First-principles data

We ran HSE06 on orthorhombic AgAuCuSbSe₄ (space group P222, no. 16) and found that its theoretical band gap is 0.00 eV.